Simulation summary

According to r2SCAN+rVV10, GaMe3 adsorbed on fluorinated monoclinic ZrO2(001), with 7.5 bridging F per nm² (coverage 0.93 per nm², intact) has a shortest bond length between an C atom of the adsorbate and an Zr atom of the surface of 2.60 Å, a shortest bond length between an Ga atom of the adsorbate and an O atom of the surface of 2.04 Å and a largest-magnitude change in Ga-C bond length on adsorption (signed) of 0.125 Å.